Simulation summary

With HSE, we obtain for a molybdenum substitutional on zirconium (Mo_{Zr}) in monoclinic ZrO2 (charge 0, spin 1, about C1 symmetry, nucleus: O with 1 Mo at 2.05 Å and 2 Zr at 2.06 to 2.13 Å, 2.05 Å from the atom with the most spin) a principal ¹⁷O hyperfine value (smallest in size) of 2.13 MHz, a principal ¹⁷O hyperfine value (middle in size) of -4.32 MHz, a principal ¹⁷O hyperfine value (largest in size) of 7.23 MHz and a core-polarization part of the isotropic ¹⁷O hyperfine coupling of 2.63 MHz. With HSE, we obtain for a magnesium substitutional on hafnium complexed with an oxygen vacancy (Mg_{Hf}–V_{O}) in ordered Hf0.5Zr0.5O2 (Pc, no. 7) (polar orthorhombic phase, Hf and Zr in alternate (001) planes, charge +1, spin 1/2, on the O site with 2 Hf and 1 Zr at a mean 2.11 Å, about C1 symmetry, nucleus: O with 2 Hf at 2.15 to 2.22 Å and 2 Zr at 2.20 to 2.22 Å, 2.73 Å from the atom with the most spin) (remark: this charge is never the stable one) a principal ¹⁷O hyperfine value (smallest in size) of 0.83 MHz, a principal ¹⁷O hyperfine value (middle in size) of 0.84 MHz, a principal ¹⁷O hyperfine value (largest in size) of -10.7 MHz and a core-polarization part of the isotropic ¹⁷O hyperfine coupling of 2.90 MHz. With HSE, we obtain for an oxygen vacancy complexed with hydrogen at an interstitial site (V_{O}–H_{i}) in zircon-type ZrSiO4 (charge 0, spin 1/2, about Cs symmetry, nucleus: O with 1 Si at 1.63 Å and 2 Zr at 2.09 to 2.27 Å, 5.83 Å from the atom with the most spin) (remark: this charge is never the stable one) a principal ¹⁷O hyperfine value (smallest in size) of -9.19 MHz, a principal ¹⁷O hyperfine value (middle in size) of -9.43 MHz, a principal ¹⁷O hyperfine value (largest in size) of -11.2 MHz and a core-polarization part of the isotropic ¹⁷O hyperfine coupling of 0.02 MHz. Calculations on a boron substitutional on silicon complexed with a fluorine substitutional on oxygen (B_{Si}–F_{O}) in HfSiO4 (I4_1/amd, no. 141) (charge +1, spin 1/2, about Cs symmetry, nucleus: O with 1 B at 1.43 Å and 2 Hf at 2.38 to 2.50 Å, with the most spin) with HSE yield a principal ¹⁷O hyperfine value (smallest in size) of 67.2 MHz, a principal ¹⁷O hyperfine value (middle in size) of 69.2 MHz, a principal ¹⁷O hyperfine value (largest in size) of -301 MHz and a core-polarization part of the isotropic ¹⁷O hyperfine coupling of 104 MHz. With HSE, we obtain for a palladium substitutional on zinc (Pd_{Zn}) in wurtzite ZnO (P6_3mc, no. 186) (charge -1, spin 1/2, about Cs symmetry, nucleus: O with 3 Zn at 1.93 Å and 1 Pd at 2.31 Å, 2.31 Å from the atom with the most spin) a principal ¹⁷O hyperfine value (smallest in size) of -38.3 MHz, a principal ¹⁷O hyperfine value (middle in size) of -38.5 MHz, a principal ¹⁷O hyperfine value (largest in size) of -72.5 MHz and a core-polarization part of the isotropic ¹⁷O hyperfine coupling of 8.81 MHz. With HSE, we obtain for a tantalum substitutional on aluminum (Ta_{Al}) in sapphire (Al2O3) (charge +1, spin 1/2, about C1 symmetry, nucleus: O with 3 Al at 1.84 to 2.01 Å and 1 Ta at 1.99 Å, 1.99 Å from the atom with the most spin) a principal ¹⁷O hyperfine value (smallest in size) of 7.28 MHz, a principal ¹⁷O hyperfine value (middle in size) of 7.65 MHz, a principal ¹⁷O hyperfine value (largest in size) of -16.2 MHz and a core-polarization part of the isotropic ¹⁷O hyperfine coupling of 3.94 MHz. Calculations on a carbon substitutional on oxygen complexed with a chlorine substitutional on oxygen (C_{O}–Cl_{O}) in monoclinic Ga2O3 (charge 0, spin 1/2, on the O site with 3 Ga at a mean 1.91 Å and the O site with 4 Ga at a mean 2.01 Å, about Cs symmetry, nucleus: O with 4 Ga at 1.86 to 2.14 Å, 2.79 Å from the atom with the most spin, mean of 2 alike) with HSE (remark: this charge is never the stable one) yield a principal ¹⁷O hyperfine value (smallest in size) of -8.92 MHz, a principal ¹⁷O hyperfine value (middle in size) of -9.54 MHz, a principal ¹⁷O hyperfine value (largest in size) of -26.3 MHz and a core-polarization part of the isotropic ¹⁷O hyperfine coupling of 4.17 MHz. Calculations on a carbon substitutional on oxygen complexed with a lanthanum substitutional on hafnium (C_{O}–La_{Hf}) in polar orthorhombic HfO2 (Pca2_1, no. 29) (charge 0, spin 1/2, on the O site with 4 Hf at a mean 2.18 Å, about C1 symmetry, nucleus: O with 3 Hf at 2.01 to 2.22 Å, 2.81 Å from the atom with the most spin) with HSE (remark: the electron may be partly the host's own) yield a principal ¹⁷O hyperfine value (smallest in size) of -3.90 MHz, a principal ¹⁷O hyperfine value (middle in size) of -4.10 MHz, a principal ¹⁷O hyperfine value (largest in size) of -15.3 MHz and a core-polarization part of the isotropic ¹⁷O hyperfine coupling of 2.87 MHz.